compound; space group; system; functional; remark; result
surface reaction CH3CH2I_ads → C2H5_ads + I_ads on Ir(111) with 2.9 × 10¹⁴ cm⁻² of preadsorbed CH2CHCH2; -; lateral cell area: 1.03 nm²; RPBE//rev-vdW-DF2; "the program warned about an electronic state; the layer rearranges into a higher form than its reference, and a lower one may exist"; "reverse activation energy relative to the separately adsorbed products 1.43 eV; transition-state energy relative to that on the clean surface, both referenced to the gas phase 1.33 eV"
a-SiO2 with 4.1 Si-CH3 groups/nm²; -; etch step (*O)2Si(CH3)2 + H2O(g) → (*O)2Si(CH3)(OH) + CH4(g) (H2O replacing CH3), attack on the 1.85 Å bond of the Si with pre-reaction bonds to O (1.64, 1.65 Å) and C (1.84, 1.85 Å), in a cell of 1.45 nm²; r2SCAN+rVV10; "not checked against measurements; one patch of a glass that a learned potential made; one site of one small amorphous model"; reactant adsorption energy (negative if bound) -0.44 eV
ferroelectric orthorhombic hafnium oxide; -; O–H defect pair (O(i)–H(i)), charge -1, at a 3-fold site of O, C1 symmetry, local vibrational mode: the highest of 3, mainly a stretch of O-H; DFT (r2SCAN); rough, as the stretch pulls hard on its neighbours; "ω_harm 3278 cm⁻¹; harmonic wavenumber with deuterium substituted for the hydrogen atom of the defect 2385 cm⁻¹; ω_harm (¹⁶O→¹⁸O at defect O) 3267 cm⁻¹"
ruthenium; Fm-3m; relaxed (111)[11-2] shear, constant hydrostatic P = 8 GPa, stress and strain measured from the pressurized state; DFT (r2SCAN); past the first instability in r2SCAN; "minimum eigenvalue of the acoustic tensor at 10.5% shear strain 137.8 GPa; minimum eigenvalue of the acoustic tensor at 14% shear strain 106.8 GPa; minimum eigenvalue of the acoustic tensor at 21% shear strain 6.6 GPa"